According to rev-vdW-DF2, La2BiTe (R-3m) has a density of states within about 0.4 eV of the Fermi level of 0.530 states/eV per atom.

According to optB88-vdW, modified-fluorite RuO₂ has a density of states within about 0.4 eV of the Fermi level of 0.562 states/eV per atom.

According to TM, a neutral N vacancy (V_{N}) (site 3 of 5) in ordered Hf₀.₆Zr₀.₄N (Cm) (30-atom simulation cell) has a density of states within about 0.4 eV of the Fermi level of 0.371 states/eV per atom.

According to SCAN, a neutral Pd vacancy (V_{Pd}) in Mg₄IrPdGe₂ (P6̄m2) (32-atom simulation cell) has a density of states within about 0.4 eV of the Fermi level of 0.223 states/eV per atom.